DFT results

Compound, Method, Remark, Migration barrier of the Mn interstitial or interstitialcy (along [4-510]) [eV]
Mn diffusion along the Σ7 (21-30)[0001] symmetric tilt grain boundary in hcp Ru, RPBE, the same calculation in r2SCAN missed its lab check; may depend on the cell's width, 3.19